Calculated properties

Within r2SCAN, the (102) surface plane of YCuOSe (#129) (terminated by CuO over Se) is found to have a calculated electronic band gap of the surface of 1.35 eV.

Within r2SCAN+rVV10, the (001) surface of C18H30CdN4O6S2 (P-1) (ending in H over 2 H, OH, H and C2H2) is found to have a calculated electronic band gap of the surface of 2.91 eV.

The (110) surface of Sr2MnO4 (I4/mmm) (ending in half a plane of O over Sr2MnO2) was studied in r2SCAN+U, where its calculated electronic band gap of the surface equals 0.79 eV.

The (110) surface plane of NaIO2F2 (#63) (terminated by F over I, 2 O and F) was studied in r2SCAN, where its calculated electronic band gap of the surface equals 4.84 eV.

The (101) surface of Cu2CoSiS4 (I-42m) (ending in half a plane of Co over S) was studied in r2SCAN, where its calculated electronic band gap of the surface equals 0.55 eV.

The (100) surface plane of alpha-copper(II) iodate (terminated by O over O and O) was studied in r2SCAN, where its calculated electronic band gap of the surface equals 1.03 eV.

Within r2SCAN, the (111) surface plane of AgAuP3 (#12) (terminated by a half-occupied layer of Ag over P) is found to have a calculated electronic band gap of the surface of 0.22 eV.

Within r2SCAN+rVV10, the (100) surface plane of Sr3SnS4 (#139) (terminated by Sr3SnS4 over Sr3SnS4) is found to have a calculated electronic band gap of the surface of 1.13 eV.

Within r2SCAN, the (11-20) surface plane of AuScO2 (#166) (terminated by AuScO2 over AuScO2) is found to have a calculated electronic band gap of the surface of 2.22 eV.

The (120) surface plane of bridgmanite (magnesium metasilicate) (terminated by O over O and MgO) was studied in r2SCAN, where its calculated electronic band gap of the surface equals 5.24 eV.

Within r2SCAN, the (10-14) surface of YZnPO (R-3m) (ending in ZnO over P) is found to have a calculated electronic band gap of the surface of 1.56 eV.

The (010) surface of SmTiO3Cl (C2/m) (ending in SmTiO3Cl over SmTiO3Cl) was studied in r2SCAN (remark: 4f levels left out), where its calculated electronic band gap of the surface equals 3.26 eV.